Formula & Symmetry & Case & Functional & Result \\
\hline
anti-Ruddlesden–Popper Ca4As2O & I4/mmm & Sn substituting for As, 10% Sn & PBE0 & theoretical energy of the lowest unoccupied state relative to the highest occupied state 1.094 eV; total spin moment m$_{s}$ of the cell 1 μ_B; largest on-site spin moment 0.287 μ_B \\
Cd3SSeTe & P3m1 & - & DFT-PBE & theoretical energy of the lowest unoccupied state relative to the highest occupied state 0.000 eV \\